DFT results

Cu$_3$SF [#159] was studied in HSE06+D3, where its total magnetic moment per atom equals 0.00 μ_B/atom.
Within r²SCAN, VSrO$_3$ [#164] is found to have an E$_f$ of -3.01 eV/atom.
RuTi$_2$O [#11] was studied in r²SCAN, where its volume per atom equals 12.7 Å³/atom.
Within r²SCAN, V3Re4Mn [Im-3m] is found to have a shear modulus of 141 GPa and an E of 363 GPa.